Calculated properties

Task: estimate the ωB97M-V/SMD//B3LYP-D4 result for the aqueous cleavage of the Si-C bond of SiF3-CH3 (a cluster model of a low-k organosilicate) by HF with H3O⁺ (3 further explicit waters, etchant at 1 mol/L, its parts already together, associative path) (remark: this method missed its lab check).
Answer: electronic complexation energy (reactant complex minus separated reactants) -16.2 kJ/mol, electronic energy of TS1 (Si–F bond formation) relative to the isolated reactants -11.7 kJ/mol, electronic energy of the adduct intermediate relative to the separated reactants -21.7 kJ/mol, electronic energy of the second transition state relative to the separated reactants (Si-O forms, Si-C breaks and H transfer) 90.8 kJ/mol and electronic energy change from the isolated reactants to the product complex -110.0 kJ/mol

Q: What does ωB97M-V/SMD//B3LYP-D4 give for aq. Br2 oxidation of Al(OH)2(H2O)-SbH2 (Al-Sb bond, AlSb cluster model) (+3 explicit H2O, 1 M etchant, 1-step oxidation) (remark: this method missed its lab check; includes the metal's uptake of water; the metal may hold too few waters)?
A: The electronic complexation energy (reactant complex minus separated reactants) is -67.0 kJ/mol, the electronic energy of the transition state relative to the separated reactants (Sb-Br forms, Al-Sb breaks and Br-Br breaks) is -45.3 kJ/mol and the electronic energy change from the isolated reactants to the product complex is -412.4 kJ/mol.

Q: What does ωB97M-V/SMD//B3LYP-D4 give for the aqueous cleavage of the Nb-N bond of NbO(OH)2-NHNbO(OH)2 (a cluster model of the oxidised surface of a nitride of Nb) by F⁻ (3 further explicit waters, etchant at 1 mol/L, a path on which the metal first binds the new group) (remark: this method missed its lab check; includes the metal's uptake of water; the metal may hold too few waters; forms with a further bridge, which can be much lower, were left out)?
A: The electronic complexation energy (reactant complex minus separated reactants) is -147.7 kJ/mol, the electronic energy of TS1 (Nb–F bond formation) relative to the isolated reactants is -147.2 kJ/mol, the electronic energy, with respect to the isolated reactants, of the intermediate with the bond unbroken and a new group other than H2O bound to the metal centre is -191.0 kJ/mol and the electronic energy change from the isolated reactants to the product complex is -221.3 kJ/mol.

Q: What does ωB97M-V/SMD//B3LYP-D4 give for the aqueous cleavage of the Si-O bond of Si(OH)3-OTi(OH)3 (a cluster model of a silicate of Ti) by HF with H3O⁺ (3 further explicit waters, etchant at 1 mol/L, its parts already together, associative path) (remark: this method missed its lab check; includes the metal's uptake of water; the metal may hold too few waters; forms with a further bridge, which can be much lower, were left out)?
A: The electronic complexation energy (reactant complex minus separated reactants) is -69.6 kJ/mol, the electronic energy of TS1 (Si–F bond formation) relative to the isolated reactants is -36.1 kJ/mol, the Eel(INT1, adduct) − Eel(separated reactants) is -72.9 kJ/mol, the electronic energy of TS2 (H transfer) relative to the separated reactants is -59.2 kJ/mol, the electronic energy of the second intermediate (adduct) relative to the isolated reactants is -76.0 kJ/mol and the TS3 electronic energy (H transfer, vs. free reactants) is -28.6 kJ/mol.

Task: estimate the ωB97M-V/SMD//B3LYP-D4 result for the aqueous cleavage of the Ti-O bond of Ti(OH)3-OTi(OH)3 (a cluster model of TiO2) by two HF (3 further explicit waters, etchant at 1 mol/L, its parts already together, a path on which the metal first binds the new group) (remark: this method missed its lab check; includes the metal's uptake of water; the metal may hold too few waters; forms with a further bridge, which can be much lower, were left out).
Answer: electronic complexation energy (reactant complex minus separated reactants) -82.9 kJ/mol, electronic energy of TS1 (Ti–F bond formation) relative to the isolated reactants -56.8 kJ/mol, ΔE_elec of Int1 (incoming non-aqua ligand coordinated to the metal, bond not yet cleaved) relative to infinitely separated reactants -61.3 kJ/mol, TS2 electronic energy (2 × H transfer, vs. free reactants) -59.9 kJ/mol, relative electronic energy of intermediate 2 with the bond uncleaved and a new ligand other than water at the metal center (separated reactants = 0) -123.6 kJ/mol and electronic energy of the third transition state relative to the separated reactants (Ti-F forms and 2 H transfers) -88.5 kJ/mol

Task: estimate the ωB97M-V/SMD//B3LYP-D4 result for the aqueous cleavage of the Ge-Si bond of GeF3-SiH3 (a cluster model of SiGe) by OH⁻ (3 further explicit waters, etchant at 1 mol/L, associative path) (remark: this method missed its lab check).
Answer: electronic complexation energy (reactant complex minus separated reactants) -19.3 kJ/mol, electronic energy of the adduct intermediate relative to the separated reactants -146.5 kJ/mol, electronic energy of the second transition state relative to the separated reactants (Ge-O forms, Ge-Si breaks and H transfer) 16.7 kJ/mol and electronic energy change from the isolated reactants to the product complex -161.8 kJ/mol

Task: estimate the ωB97M-V/SMD//B3LYP-D4 result for the aqueous cleavage of the Ge-Ge bond of Ge(GeH3)2(OH)-GeH3 (a cluster model of germanium) by water (3 further explicit waters, in pure water, direct path with no adduct) (remark: this method missed its lab check).
Answer: electronic complexation energy (reactant complex minus separated reactants) -36.3 kJ/mol, ΔEel(INT, bond cleaved, new group on the central atom) vs. separated reactants 88.9 kJ/mol, electronic energy of TS2 (H transfer) relative to the separated reactants 91.2 kJ/mol and electronic energy change from the isolated reactants to the product complex -25.7 kJ/mol

Q: What does ωB97M-V/SMD//B3LYP-D4 give for Si-N bond scission by aqueous H3PO4 in Si(NH2)(OH)2-NHSiH3 (a model cluster for Si3N4) (1 M etchant, 3 more waters treated explicitly, associative channel) (remark: this method missed its lab check)?
A: The electronic complexation energy (reactant complex minus separated reactants) is -87.7 kJ/mol, the electronic energy of TS1 (Si–O bond formation) relative to the isolated reactants is -78.3 kJ/mol, the Eel(INT1, adduct) − Eel(separated reactants) is -116.9 kJ/mol, the electronic energy of TS2 (H transfer) relative to the separated reactants is -86.3 kJ/mol, the electronic energy of the second intermediate (adduct) relative to the isolated reactants is -127.7 kJ/mol and the electronic energy of TS3 (Si-N bond cleavage) relative to the separated reactants is -93.2 kJ/mol.

Q: What does ωB97M-V/SMD//B3LYP-D4 give for the aqueous cleavage of the Si-C bond of SiF3-CH3 (a cluster model of a low-k organosilicate) by F⁻ with NH4⁺ (3 further explicit waters, etchant at 1 mol/L, its parts already together, associative path) (remark: this method missed its lab check)?
A: The electronic complexation energy (reactant complex minus separated reactants) is -25.3 kJ/mol, the electronic energy of TS1 (Si–F bond formation) relative to the isolated reactants is -24.8 kJ/mol, the Eel(INT1, adduct) − Eel(separated reactants) is -65.0 kJ/mol, the electronic energy of the second transition state (formation of the Si–O bond) with respect to the isolated reactants is -39.1 kJ/mol, the electronic energy of the second intermediate (adduct) relative to the isolated reactants is -48.5 kJ/mol and the electronic energy of TS3 (Si–C bond cleavage and H transfer) relative to separated reactants is 61.9 kJ/mol.

Task: estimate the ωB97M-V/SMD//B3LYP-D4 result for the aqueous cleavage of the Si-O bond of SiF3-OSO2OH (a cluster model of SiO2 in sulfuric acid) by water (helped by H3PO4) (1 M etchant, 3 more waters treated explicitly, associative channel) (remark: this method missed its lab check).
Answer: electronic complexation energy (reactant complex minus separated reactants) -106.4 kJ/mol, electronic energy of TS1 (Si–O bond formation) relative to the isolated reactants -99.4 kJ/mol, Eel(INT1, adduct) − Eel(separated reactants) -116.9 kJ/mol, electronic energy of the second transition state (formation of the Si–O bond) with respect to the isolated reactants -99.1 kJ/mol, electronic energy of the second intermediate (adduct) relative to the isolated reactants -145.6 kJ/mol and TS3 electronic energy (H transfer, vs. free reactants) -123.3 kJ/mol

Q: What does ωB97M-V/SMD//B3LYP-D4 give for the aqueous cleavage of the In-O bond of [In(OH)3-OSi(OH)3]⁻ (a cluster model of a silicate of In) by acid hydrolysis with H3O⁺ (explicit solvation by 3 extra waters, 1 molar etchant, hydrolytic mechanism) (remark: this method missed its lab check; includes the metal's uptake of water; the metal may hold too few waters; forms with a further bridge, which can be much lower, were left out)?
A: The electronic complexation energy (reactant complex minus separated reactants) is -135.5 kJ/mol, the transition-state electronic energy for In–O bond cleavage relative to separated reactants is -97.9 kJ/mol and the electronic energy change from the isolated reactants to the product complex is -115.6 kJ/mol.

Q: What does ωB97M-V/SMD//B3LYP-D4 give for the aqueous cleavage of the Ti-N bond of Ti(OOH)(OH)2-NHTi(OH)3 (a cluster model of titanium nitride in peroxide) by H3PO4 (pathway with the entering group first bound to the metal, at 1 M etchant with 3 more explicit waters) (remark: this method missed its lab check; includes the metal's uptake of water; the metal may hold too few waters; forms with a further bridge, which can be much lower, were left out)?
A: The electronic complexation energy (reactant complex minus separated reactants) is -92.9 kJ/mol, the electronic energy of TS1 (Ti–O bond formation) relative to the isolated reactants is -63.1 kJ/mol, the ΔE_elec of Int1 (incoming non-aqua ligand coordinated to the metal, bond not yet cleaved) relative to infinitely separated reactants is -82.4 kJ/mol, the electronic energy of TS2 (H transfer) relative to the separated reactants is -77.8 kJ/mol, the relative electronic energy of intermediate 2 with the bond uncleaved and a new ligand other than water at the metal center (separated reactants = 0) is -121.1 kJ/mol and the electronic energy of TS3 (Ti-N bond cleavage) relative to the separated reactants is -76.5 kJ/mol.

Q: What does ωB97M-V/SMD//B3LYP-D4 give for the aqueous cleavage of the Si-O bond of SiF3-OB(OH)3⁻ (a cluster model of borosilicate glass) by water (helped by H3PO4) (1 M etchant, 3 more waters treated explicitly, associative channel) (remark: this method missed its lab check)?
A: The electronic complexation energy (reactant complex minus separated reactants) is -66.4 kJ/mol, the electronic energy of TS1 (Si–O bond formation) relative to the isolated reactants is -52.1 kJ/mol, the Eel(INT1, adduct) − Eel(separated reactants) is -68.4 kJ/mol, the electronic energy of TS2 (H transfer) relative to the separated reactants is -48.2 kJ/mol, the electronic energy of the second intermediate (adduct) relative to the isolated reactants is -83.5 kJ/mol and the TS3 electronic energy (H transfer, vs. free reactants) is -59.1 kJ/mol.

Q: What does ωB97M-V/SMD//B3LYP-D4 give for the reaction in which HO2⁻ in water oxidizes the silicon–silicon bond of the Si model cluster SiHF2-SiH3 (reactants plus 3 explicit H2O, etchant conc. 1 M, multistep oxidative route) (remark: this method missed its lab check)?
A: The electronic complexation energy (reactant complex minus separated reactants) is -37.0 kJ/mol, the Eel(INT1, adduct) − Eel(separated reactants) is -56.5 kJ/mol, the electronic energy of the second transition state relative to the separated reactants (Si-O forms and Si-O breaks) is -41.5 kJ/mol, the electronic energy of the second intermediate relative to the separated reactants (with the bond whole) is -55.3 kJ/mol, the third-intermediate (adduct) electronic energy relative to the reactants at infinite separation is -112.8 kJ/mol and the electronic energy of the fourth transition state relative to the separated reactants (Si-O forms, Si-Si breaks and O-O breaks) is -72.5 kJ/mol.

Q: What does ωB97M-V/SMD//B3LYP-D4 give for the aqueous oxidation of the Ge-Ge bond of Ge(GeH3)(SiH3)(OH)-GeH3 (a cluster model of SiGe) by HO2⁻ (+3 explicit H2O, 1 M etchant, 1-step oxidation) (remark: this method missed its lab check)?
A: The electronic complexation energy (reactant complex minus separated reactants) is -47.9 kJ/mol, the electronic energy of the transition state relative to the separated reactants (2 Ge-O bonds form, Ge-Ge breaks, O-O breaks and H transfer) is 24.1 kJ/mol and the electronic energy change from the isolated reactants to the product complex is -407.5 kJ/mol.

Task: estimate the ωB97M-V/SMD//B3LYP-D4 result for the aqueous cleavage of the Sn-O bond of Sn(CH3)(OH)2-OSn(OH)2CH3 (a cluster model of a tin-oxo resist) by acetic acid (pathway with the entering group first bound to the metal, at 1 M etchant with 3 more explicit waters) (remark: this method missed its lab check; includes the metal's uptake of water; the metal may hold too few waters; forms with a further bridge, which can be much lower, were left out).
Answer: electronic complexation energy (reactant complex minus separated reactants) -76.2 kJ/mol, electronic energy, with respect to the isolated reactants, of the intermediate with the bond unbroken and a new group other than H2O bound to the metal centre -102.1 kJ/mol and electronic energy change from the isolated reactants to the product complex -91.9 kJ/mol